First-principles data

| crystal | case | method | remark | result |
|---|---|---|---|---|
| α-cristobalite SiO2(101) with a single-silanol density of 4.9 nm⁻² | band of the Si-O stretch of OH bonded to Si (mixed with the motion of the slab's own bonds; bend of OH bonded to Si; the higher in wavenumber of 2 such; one mode per cell) at the reacting site after the step O-H* + SiPh(OMe)3 → O-SiPh(OMe)2* + MeOH, 1.6 nm² surface cell | DFT (PBEsol) | the product may have lower forms | average length of the bonds undergoing the stretching vibration 1.612 Å |
| (110)-oriented silicon with hydrogen surface termination outside the reaction site | band of the Si-H stretch of SiH bonded to three Si (3 modes per cell) at the reacting site before the step SiH2Cl* → SiH* + HCl(g) (at two bonded surface atoms (Si-SiH2Cl and Si-H)), 1.3 nm² surface cell | r2SCAN+rVV10 | - | average length of the bonds undergoing the stretching vibration 1.493 Å; Cartesian interatomic force constant along the bond 15.9 eV/Å² |